First-principles data

We ran r²SCAN+rVV10 on Ni_{Au} in HfAuAg [No. 129] (substituted fraction x = 1/8) and found that its energy of substitution is 0.77 eV. We ran optB86b-vdW on As substituting for S (site 1 of 2) in SnHgS2 [P3m1] (1 in 18) (remark: doubtful: it includes the strain energy of another functional's geometry) and found that its energy of substitution is 1.73 eV. We ran DFT (r2SCAN) on Co_{Rh} in Ba₃CaRh₂O₉ [No. 164] (substituted fraction x = 1/4) (remark: doubtful: the cell isn't fully relaxed) and found that its energy of substitution is 0.18 eV. When Au_{Hg} (next to 2 Se and 2 Te) in Hg₃SeTe₂ [No. 44] (substituted fraction x = 1/15) is calculated with DFT-PBEsol, the energy of substitution is 0.73 eV. When Cu substituting for Ag in MgY2Ag [Fm-3m] (1 in 8) is calculated with rVV10, the energy of substitution is 0.32 eV. When Pb_{In} in In₂SnO₅ [No. 63] (substituted fraction x = 1/8) is calculated with DFT-PBEsol, the energy of substitution is 2.11 eV. We ran mBEEF on Ge_{Al} in L21 TiCu₂Al (substituted fraction x = 1/8) (remark: doubtful: it includes the strain energy of another functional's geometry) and found that its energy of substitution is 0.83 eV. When Pb_{Si} in Zr₂Si [No. 140] (substituted fraction x = 1/8) is calculated with optB88-vdW (remark: doubtful: it includes the strain energy of another functional's geometry), the energy of substitution is 2.16 eV.